α-cristobalite SiO₂(101) with a single-silanol density of 4.9 nm⁻², band of the rock of CH3 bonded to C (mixed with the rock of CH2 bonded to C and N; the 4th highest in wavenumber of 7 such; 3 modes per cell) at the reacting site after the step O-H* + Hf(NEt2)4 → O-Hf(NEt2)3* + HNEt2, A_cell = 1.6 nm²
functional: PBEsol
remark: not checked against measurements; the product may have lower forms
infrared intensity per cell for polarization perpendicular to the surface: 1.3 km/mol